First-principles data

crystal & symmetry & functional & remark & bulk modulus [GPa] \\
\hline
SnAl$_3$Pd$_2$ & Pn-3m & r2SCAN & - & 118 \\
BiY$_3$Ba$_4$O$_{10}$ & P1 & r2SCAN & - & 47 \\
Al$_2$MoTi$_5$C$_4$ & P3m1 & PBEsol & - & 180 \\
Al$_2$Ga$_3$AsP$_4$ & Imm2 & PET-OMat-S (machine-learned potential) & - & 75 \\
PdPtNi$_2$V$_2$ & Pmm2 & PBEsol & - & 243 \\
PbRhHfLi & F-43m & BLYP & - & 102 \\
InAl7As5Bi3 & R3m & PET-OMat-S+D3(BJ) (machine-learned potential) & - & 56 \\
BaSrSnGe & Amm2 & HSE06 & - & 34 \\
Sn$_2$IrRhBa & I-4m2 & SG4 & - & 80 \\
Mo4RuAlN2 & P-6m2 & PBEsol & - & 278 \\
Ti6In2ON & Fm-3m & MACE-MPA-0 (machine-learned potential) & - & 129 \\
IrLiTe$_2$ & P-3m1 & PBEsol & - & 55 \\
IrLaSb & P6$_3$/mmc & PBEsol & - & 98 \\
Ba2Cr2OSe2F2 & I4/mmm & SevenNet-l3i5 (machine-learned potential) & not the ground state & 75 \\
Bi$_3$Cs$_3$SeS$_5$ & Cm & PET-OMAD-S (machine-learned potential) & - & 36 \\
AuPtY$_2$ & P4/mmm & HSE06 & - & 102 \\
CuSnAsSb & R3m & SevenNet-l3i5 (machine-learned potential) & - & 52 \\
Zr2CuSn & P4/mmm & PBEsol & - & 117 \\
Mo$_2$V$_3$ & I4/mmm & PBEsol & - & 231 \\
In3Ga2AlSb6 & P-4m2 & PBEsol & - & 46 \\
Al$_3$MnTiHf$_2$ & P6mm & PET-OMat-S (machine-learned potential) & - & 111 \\
NiPtAgW & I-4m2 & PET-OMat-S (machine-learned potential) & - & 216 \\
Rb2Na2HgP2 & R-3m & PBEsol & - & 18 \\
Hf2ZrTa3Cr6 & Cmmm & PBEsol & - & 172 \\